Calculated properties

- Y2CoNiAl4 (Amm2): r²SCAN magnitude of the Ni quadrupole coupling constant 8.46 MHz, highest NQR transition frequency for Ni 4.32 MHz
- Rb2HfIBr5 (I4mm): r2SCAN+rVV10 cell volume per atom 34.6 Å³ per atom
- orthorhombic BaCdGeSe$_4$ (Ama2, No. 40): HSE06 theoretical smallest direct gap 2.50 eV, bandgap calculated with spin–orbit coupling (SOC) 2.44 eV [measured: BaCdGeSe4 (orthorhombic): band gap 1.77 eV]
- monoclinic Th$_2$PaN$_3$ (thorium protactinium nitride) (C2/m, No. 12): HSE06 theoretical E$_{gap}$ 0.00 eV
- HfCoRu2C (P4/mmm): r²SCAN hafnium 5d occupation number per atom 2.8, hafnium 5d band centre (filled states only, Fermi level at zero) -3.29 eV, cobalt 3d occupation number per atom 7.7, cobalt 3d band centre (filled states only, Fermi level at zero) -2.35 eV, ruthenium 4d occupation number per atom 7.1, ruthenium 4d band centre (filled states only, Fermi level at zero) -3.15 eV
- hexagonal Sc$_3$NiAl$_3$Ge$_2$ (scandium nickel aluminum germanide) (P$\bar{6}$2m, No. 189): r²SCAN L* 76, a* coordinate in CIELAB color space 2, CIELAB b* 0.00, chroma in the CIE L*a*b* colour space 2
- orthorhombic intermetallic NiRh$_5$Zn$_6$ (Immm, No. 71): r²SCAN width of the energy range where the principal components of Re ε differ in sign 0.00 eV, average imaginary part of the interband relative permittivity (800–2500 nm) 17
- triclinic CsGaSn$_2$F$_8$ (cesium gallium tin fluoride) (P$\bar{1}$, No. 2): r²SCAN E$_{hull}$ 53 meV per atom, E$_{coh}$ 4.09 eV atom⁻¹, D$_{calc}$ 4.47 g/cm3, formation enthalpy with spin-orbit coupling -2.663 eV atom⁻¹